Computed values

Within r2SCAN+U, orthorhombic BaMn₂O₃ [No. 71] (at 600 K) is found to have a phonon frequency at which cumulative κ_lat reaches 50% of the total of 64 cm^-1 and a phonon frequency at which cumulative κ_lat reaches 90% of the total of 281 cm^-1.
rhombohedral CaSnS₃ [No. 148] was studied in r2SCAN, where its optical permittivity ε_opt equals 6.05, its ionic dielectric constant ε_ion equals 7.36, its refractive index n equals 2.46, its linear birefringence equals 0.144, its below-gap reflectance equals 0.178 and its clamped-ion polarisability equals 18.0 Å³ per formula unit.
Within r2SCAN and HSE06, hexagonal CoCN₂ [No. 194] is found to have a strongest IR peak position of 2043 cm^-1, an intensity of the strongest infrared line of 5423 km/mol, a combined IR intensity of all vibrational modes of 6453 km/mol and a largest ω_LO among the polar modes of 2246 cm^-1.
Within r2SCAN, rhombohedral Mg₃MoO₆ [No. 148] is found to have a √⟨u²⟩ per Cartesian component for Mg at 298 K of 0.080 angstrom, a √⟨u²⟩ per Cartesian component for Mo at 298 K of 0.065 angstrom and a √⟨u²⟩ per Cartesian component for O at 298 K of 0.080 angstrom.
orthorhombic Rb₂SiAs₂ [No. 72] (at 600 K) was studied in r2SCAN+rVV10, where its phonon frequency at which cumulative κ_lat reaches 50% of the total equals 33 cm^-1 and its phonon frequency at which cumulative κ_lat reaches 90% of the total equals 175 cm^-1.
Within r2SCAN, monoclinic SrAg₂TiF₈ [No. 10] is found to have a √⟨u²⟩ per Cartesian component for Ag at 298 K of 0.155 angstrom, a √⟨u²⟩ per Cartesian component for Sr at 298 K of 0.133 angstrom, a √⟨u²⟩ per Cartesian component for Ti at 298 K of 0.109 angstrom and a √⟨u²⟩ per Cartesian component for F at 298 K of 0.151 angstrom.
TiSn9O20 [C2/m] (at 600 K) was studied in r2SCAN, where its Λ_median of heat-carrying phonons equals 30 nm, its median speed of heat-carrying phonons equals 3.7 km s⁻¹ and its κ-weighted median phonon relaxation time equals 7.9 ps.
Electron carriers in ζ-Nb₂O₅ was studied in HSE06 with spin–orbit coupling, where its maximum PF/τ at room temperature equals 14 ×10¹⁰ W/(m K² s), its maximum PF/τ at 600 K equals 37 ×10¹⁰ W/(m K² s) and its maximum PF/τ at 900 K equals 52 ×10¹⁰ W/(m K² s).